DFT results

With DFT-r2SCAN, we obtain for ScWN3 in P21/m a G_VRH of 61.78 GPa, an isotropic Young's modulus in the Voigt–Reuss–Hill (VRH) scheme of 161.9 GPa, a ν_VRH of 0.311, a longitudinal wave velocity of the polycrystalline aggregate of 5.889 km/s, a polycrystalline transverse sound velocity of 3.087 km/s and a Θ_D (elastic) of 427.8 K. Calculations on InGaAlSb3 in Pmm2 with PET-OMat-S (machine-learned potential) yield a G_VRH of 23.63 GPa, an isotropic Young's modulus in the Voigt–Reuss–Hill (VRH) scheme of 59.93 GPa, a ν_VRH of 0.268, an empirical-model Hv of 3.568 GPa, a longitudinal wave velocity of the polycrystalline aggregate of 3.875 km/s and a polycrystalline transverse sound velocity of 2.182 km/s. With PET-MAD-S 1.6+D3(BJ) (machine-learned potential), we obtain for Ba2SrS3 in P-3m1 a G_VRH of 29.99 GPa, an isotropic Young's modulus in the Voigt–Reuss–Hill (VRH) scheme of 74.72 GPa, an elastic constant C11 of 85.84 GPa, an elastic constant C12 of 26.29 GPa, an elastic constant C13 of 34.24 GPa and an elastic constant C33 of 79.91 GPa. With MACE-MPA-0 (machine-learned potential), we obtain for aluminum orthovanadate (AlVO4) in C2/m a G_VRH of 64.54 GPa, an isotropic Young's modulus in the Voigt–Reuss–Hill (VRH) scheme of 167.5 GPa, a ν_VRH of 0.297, a longitudinal wave velocity of the polycrystalline aggregate of 7.985 km/s, a polycrystalline transverse sound velocity of 4.288 km/s and a Θ_D (elastic) of 637.3 K. With PET-OMat-S (machine-learned potential), we obtain for Ca2Rh3Mg in R-3m a G_VRH of 32.16 GPa, an isotropic Young's modulus in the Voigt–Reuss–Hill (VRH) scheme of 86.03 GPa, an elastic constant C11 of 149.1 GPa, an elastic constant C12 of 81.90 GPa, an elastic constant C13 of 49.79 GPa and an elastic constant C33 of 139.5 GPa. With B3LYP, we obtain for PbGaAlSe4 in P4/nbm a G_VRH of 14.17 GPa, an isotropic Young's modulus in the Voigt–Reuss–Hill (VRH) scheme of 36.68 GPa, an elastic constant C11 of 38.12 GPa, an elastic constant C12 of 27.36 GPa, an elastic constant C13 of 14.48 GPa and an elastic constant C33 of 84.84 GPa. Calculations on InAl4P5 in R3m with PET-OMat-S (machine-learned potential) yield a G_VRH of 43.43 GPa, an isotropic Young's modulus in the Voigt–Reuss–Hill (VRH) scheme of 109.7 GPa, an elastic constant C11 of 141.8 GPa, an elastic constant C12 of 48.26 GPa, an elastic constant C13 of 39.71 GPa and an elastic constant C33 of 155.5 GPa. Calculations on YAgTe2 in Pmm2 with DFT-PBEsol yield a G_VRH of 15.83 GPa, an isotropic Young's modulus in the Voigt–Reuss–Hill (VRH) scheme of 42.30 GPa, a ν_VRH of 0.336, a longitudinal wave velocity of the polycrystalline aggregate of 3.046 km/s, a polycrystalline transverse sound velocity of 1.513 km/s and a Θ_D (elastic) of 168.2 K. Calculations on CaPt3P in P4mm with PET-MAD-S 1.6 (machine-learned potential) yield a G_VRH of 60.41 GPa, an isotropic Young's modulus in the Voigt–Reuss–Hill (VRH) scheme of 159.2 GPa, an elastic constant C11 of 207.0 GPa, an elastic constant C12 of 95.05 GPa, an elastic constant C13 of 114.9 GPa and an elastic constant C33 of 264.7 GPa. With DFT-PBEsol, we obtain for MgHg3S2Te2 in Amm2 a G_VRH of 12.33 GPa, an isotropic Young's modulus in the Voigt–Reuss–Hill (VRH) scheme of 34.05 GPa, a ν_VRH of 0.381, a longitudinal wave velocity of the polycrystalline aggregate of 3.084 km/s, a polycrystalline transverse sound velocity of 1.354 km/s and a Θ_D (elastic) of 147.9 K. With MACE-MPA-0 (machine-learned potential), we obtain for TiRhAl in P63/mmc a G_VRH of 40.13 GPa, an isotropic Young's modulus in the Voigt–Reuss–Hill (VRH) scheme of 111.0 GPa, an elastic constant C11 of 286.9 GPa, an elastic constant C12 of 151.7 GPa, an elastic constant C13 of 96.50 GPa and an elastic constant C33 of 200.0 GPa. Calculations on ZrSn2O6 in P-31m with DFT-PBEsol yield a G_VRH of 94.89 GPa, an isotropic Young's modulus in the Voigt–Reuss–Hill (VRH) scheme of 244.6 GPa, an elastic constant C11 of 337.0 GPa, an elastic constant C12 of 156.1 GPa and an elastic constant C13 of 142.1 GPa. With PET-OMat-S (machine-learned potential), we obtain for Re3Ga in Fm-3m a G_VRH of 47.36 GPa, an isotropic Young's modulus in the Voigt–Reuss–Hill (VRH) scheme of 134.6 GPa, an elastic constant C11 of 309.3 GPa, an elastic constant C12 of 274.8 GPa, an elastic constant C44 of 90.42 GPa and a ν_VRH of 0.422. With PET-OMAD-S (machine-learned potential), we obtain for Sr3Ca3Ag4Zn2 in C2/m a G_VRH of 18.75 GPa, an isotropic Young's modulus in the Voigt–Reuss–Hill (VRH) scheme of 47.57 GPa, a max. Γ phonon freq. (computed cell) of 163.1 cm^-1, an energy of mixing ΔE_mix (reference states: Ca3Ag2Zn and Sr3Ag2Zn, both in space group Cmmm) of 14.94 meV atom⁻¹, a ν_VRH of 0.268 and a longitudinal wave velocity of the polycrystalline aggregate of 3.437 km/s. Calculations on MgBe3Se3Te in Pmm2 with PET-OMAD-S (machine-learned potential) yield a G_VRH of 32.82 GPa, an isotropic Young's modulus in the Voigt–Reuss–Hill (VRH) scheme of 83.92 GPa, a ν_VRH of 0.279, a longitudinal wave velocity of the polycrystalline aggregate of 5.013 km/s, a polycrystalline transverse sound velocity of 2.777 km/s and a Θ_D (elastic) of 337.7 K. Calculations on TiSiC2 in R3m with DFT-PBEsol yield a G_VRH of 59.39 GPa, an isotropic Young's modulus in the Voigt–Reuss–Hill (VRH) scheme of 161.5 GPa, an elastic constant C11 of 346.3 GPa, an elastic constant C12 of 117.4 GPa and an elastic constant C13 of 103.4 GPa. Calculations on Cd2MgS2Te in I-4m2 with DFT-PBEsol yield a G_VRH of 15.74 GPa, an isotropic Young's modulus in the Voigt–Reuss–Hill (VRH) scheme of 42.88 GPa, an elastic constant C11 of 82.58 GPa, an elastic constant C12 of 34.96 GPa and an elastic constant C13 of 45.64 GPa. With PET-MAD-S 1.6 (machine-learned potential), we obtain for Mg3ZrRh4 in R-3m a G_VRH of 72.95 GPa, an isotropic Young's modulus in the Voigt–Reuss–Hill (VRH) scheme of 184.9 GPa, an elastic constant C11 of 230.4 GPa, an elastic constant C12 of 83.77 GPa, an elastic constant C13 of 82.83 GPa and an elastic constant C33 of 232.7 GPa. Calculations on HfNbTi2N4 in I4/mmm with PET-OMAD-S (machine-learned potential) yield a G_VRH of 139.1 GPa, an isotropic Young's modulus in the Voigt–Reuss–Hill (VRH) scheme of 357.1 GPa, an elastic constant C11 of 580.1 GPa, an elastic constant C12 of 130.0 GPa, an elastic constant C13 of 114.5 GPa and an elastic constant C33 of 601.3 GPa. With PET-OMat-S (machine-learned potential), we obtain for TaPt2Ag in P4/mmm a G_VRH of 36.65 GPa, an isotropic Young's modulus in the Voigt–Reuss–Hill (VRH) scheme of 103.2 GPa, an elastic constant C11 of 222.6 GPa, an elastic constant C12 of 217.7 GPa, an elastic constant C13 of 134.3 GPa and an elastic constant C33 of 271.7 GPa. With PET-OMAD-S+D3(BJ) (machine-learned potential), we obtain for Al4As2PSb in I-4 a G_VRH of 35.49 GPa, an isotropic Young's modulus in the Voigt–Reuss–Hill (VRH) scheme of 91.25 GPa, an elastic constant C11 of 102.6 GPa, an elastic constant C12 of 55.33 GPa, an elastic constant C13 of 55.40 GPa and an elastic constant C33 of 101.0 GPa. Calculations on AsSeBr in P3m1 with PET-OMat-S+D3(BJ) (machine-learned potential) yield a G_VRH of 9.14 GPa, an isotropic Young's modulus in the Voigt–Reuss–Hill (VRH) scheme of 23.05 GPa, an elastic constant C11 of 65.62 GPa, an elastic constant C12 of 19.46 GPa, an elastic constant C13 of 2.84 GPa and an elastic constant C33 of 12.50 GPa. With SevenNet-0 (machine-learned potential), we obtain for Ba2MgSi in Amm2 a G_VRH of 10.94 GPa, an isotropic Young's modulus in the Voigt–Reuss–Hill (VRH) scheme of 28.88 GPa, a ν_VRH of 0.321, a longitudinal wave velocity of the polycrystalline aggregate of 3.388 km/s, a polycrystalline transverse sound velocity of 1.741 km/s and a Θ_D (elastic) of 173.2 K. Calculations on La2Au4ZnGaIn2 in C222 with MACE-MPA-0 (machine-learned potential) yield a G_VRH of 13.75 GPa, an isotropic Young's modulus in the Voigt–Reuss–Hill (VRH) scheme of 38.89 GPa, a ν_VRH of 0.414, a longitudinal wave velocity of the polycrystalline aggregate of 3.018 km/s, a polycrystalline transverse sound velocity of 1.153 km/s and a Θ_D (elastic) of 137.0 K. Calculations on BaCaAu2P2 in P-3m1 with PET-OMAD-S (machine-learned potential) yield a G_VRH of 38.94 GPa, an isotropic Young's modulus in the Voigt–Reuss–Hill (VRH) scheme of 98.20 GPa, an elastic constant C11 of 152.0 GPa, an elastic constant C12 of 53.69 GPa, an elastic constant C13 of 37.32 GPa and an elastic constant C33 of 85.87 GPa. With DFT-PBEsol, we obtain for InGaAl2Sb4 in Amm2 a G_VRH of 26.79 GPa, an isotropic Young's modulus in the Voigt–Reuss–Hill (VRH) scheme of 68.21 GPa, a ν_VRH of 0.273, an empirical-model Hv of 4.045 GPa, a longitudinal wave velocity of the polycrystalline aggregate of 4.155 km/s and a polycrystalline transverse sound velocity of 2.322 km/s. With PET-MAD-S 1.6+D3(BJ) (machine-learned potential), we obtain for Cs3GaF6 in P-1 a G_VRH of 6.16 GPa, an isotropic Young's modulus in the Voigt–Reuss–Hill (VRH) scheme of 17.53 GPa, a max. Γ phonon freq. (computed cell) of 523.8 cm^-1, a ν_VRH of 0.422, a longitudinal wave velocity of the polycrystalline aggregate of 3.110 km/s and a polycrystalline transverse sound velocity of 1.140 km/s. With DFT-HSE06, we obtain for Sc2RuNi in P4/mmm a G_VRH of 65.37 GPa, an isotropic Young's modulus in the Voigt–Reuss–Hill (VRH) scheme of 167.9 GPa, an elastic constant C11 of 248.7 GPa, an elastic constant C12 of 87.57 GPa, an elastic constant C13 of 65.02 GPa and an elastic constant C33 of 238.2 GPa. Calculations on MgCdSSe in Pmm2 with PET-OMAD-S (machine-learned potential) yield a G_VRH of 14.94 GPa, an isotropic Young's modulus in the Voigt–Reuss–Hill (VRH) scheme of 40.96 GPa, a ν_VRH of 0.371, a longitudinal wave velocity of the polycrystalline aggregate of 4.236 km/s, a polycrystalline transverse sound velocity of 1.917 km/s and a Θ_D (elastic) of 219.2 K. Calculations on In3PAs2 in Pmm2 with PET-OMat-S+D3(BJ) (machine-learned potential) yield a G_VRH of 26.99 GPa, an isotropic Young's modulus in the Voigt–Reuss–Hill (VRH) scheme of 69.88 GPa, a ν_VRH of 0.295, an empirical-model Hv of 4.075 GPa, a longitudinal wave velocity of the polycrystalline aggregate of 4.191 km/s and a polycrystalline transverse sound velocity of 2.261 km/s. Calculations on AlCoB in P4/nmm with PET-OMat-S (machine-learned potential) yield a G_VRH of 117.2 GPa, an isotropic Young's modulus in the Voigt–Reuss–Hill (VRH) scheme of 289.4 GPa, an elastic constant C11 of 293.6 GPa, an elastic constant C12 of 102.6 GPa, an elastic constant C13 of 125.7 GPa and an elastic constant C33 of 353.4 GPa. With MACE-MPA-0 (machine-learned potential), we obtain for CrSn4 in Im-3m a G_VRH of 29.75 GPa, an isotropic Young's modulus in the Voigt–Reuss–Hill (VRH) scheme of 74.01 GPa, an elastic constant C11 of 89.41 GPa, an elastic constant C12 of 27.58 GPa, an elastic constant C44 of 28.99 GPa and a ν_VRH of 0.244.